{"compound": "cubic TaMn2Ge (110)", "space_group": "Fm-3m, No. 225", "system": "4.2 Å film", "method": "r²SCAN", "net magnetic moment μ [μB/atom]": 1.30}
{"compound": "tetragonal Mg3VRh4", "space_group": "P4/mmm, No. 123", "method": "SCAN+rVV10", "net magnetic moment μ [μB/atom]": 0.03}
{"compound": "tetragonal MnAu4Ag", "space_group": "P4/mmm, No. 123", "method": "HSE", "remark": "not the ground state", "net magnetic moment μ [μB/atom]": 0.76}
{"compound": "rhombohedral Co2Cu5 (11-20)", "space_group": "R-3m, No. 166", "system": "3.7 Å film", "method": "GGA-PBEsol", "net magnetic moment μ [μB/atom]": 0.52}
{"compound": "monoclinic Y2FeC2 (001)", "space_group": "C2/m, No. 12", "system": "11.3 Å film", "method": "HSE", "net magnetic moment μ [μB/atom]": 0.34}
{"compound": "orthorhombic Fe5CoPt4 (110)", "space_group": "Pmmm, No. 47", "system": "6.5 Å film", "method": "optB88-vdW", "net magnetic moment μ [μB/atom]": 1.78}
{"compound": "Mn2Al5Ga", "space_group": "Pnnm", "method": "MVS", "net magnetic moment μ [μB/atom]": 0.25}
{"compound": "trigonal Rb2LiCrI6", "space_group": "P-3m1, No. 164", "method": "r2SCAN+rVV10", "net magnetic moment μ [μB/atom]": 0.30}
{"compound": "TlCrOsO6", "space_group": "P312", "method": "GGA-PBEsol", "net magnetic moment μ [μB/atom]": 0.33}
{"compound": "AgSnZnMnSe4", "space_group": "C2", "method": "GGA-PBEsol", "net magnetic moment μ [μB/atom]": 0.51}
{"compound": "Pt2Pd2Ni5", "space_group": "C2/m", "system": "(100) surface, 10.4 Å film", "method": "HISS", "remark": "doubtful: the cells may be in different spin or electronic states, so their differences needn't come from the stated change", "net magnetic moment μ [μB/atom]": 0.63}
{"compound": "Nb3VTe8", "space_group": "R-3m", "system": "sheet, 3 layers", "method": "HSE06+D3(BJ)", "remark": "not the ground state", "net magnetic moment μ [μB/atom]": 0.24}